Simulation summary

When RbPdH (space group #63) is calculated with r²SCAN, the Bader volume averaged over Rb sites is 30.8 Å^3, the Bader volume averaged over Pd sites is 32.5 Å^3 and the Bader volume averaged over H sites is 9.0 Å^3.
When Y2IrZn16 (space group #160) is calculated with r²SCAN, the unscreened plasma frequency is 3.17 eV, the r.m.s. Fermi speed is 3.77 ×10⁵ m/s, the figure of merit ρ_0λ is 21.1 ×10⁻¹⁶ Ω m², the minimum plasma energy ħω_p is 2.98 eV, the max. plasma freq. is 3.52 eV and the resistivity–mean free path product along the best axis is 18.0 ×10⁻¹⁶ Ω m².